{"formula": "trigonal Cu2Al3", "sg": "P-3m1", "xc": "DFT-r2SCAN", "remark": "not checked against measurements", "bulk ballistic conductance per area at 300 K (along [1-100]) [×10¹⁵ S/m²]": 0.558}
{"formula": "tetragonal zirconium trialuminide", "sg": "I4/mmm", "case": "D023 structure", "xc": "RPBE on rescaled r2SCAN geometries", "remark": "not checked against measurements", "bulk ballistic conductance per area at 300 K (along [1-1-1]) [×10¹⁵ S/m²]": 0.305}
{"formula": "cubic Mo3Al", "sg": "Pm-3n", "xc": "PBEsol + non-self-consistent spin-orbit coupling on rescaled r2SCAN geometries", "remark": "not checked against measurements", "bulk ballistic conductance per area at 300 K (along [110]) [×10¹⁵ S/m²]": 0.482}
{"formula": "hexagonal Al3Ir", "sg": "P63/mmc", "xc": "PBEsol on rescaled r2SCAN geometries", "remark": "not checked against measurements", "bulk ballistic conductance per area at 300 K (along [1-210]) [×10¹⁵ S/m²]": 0.268}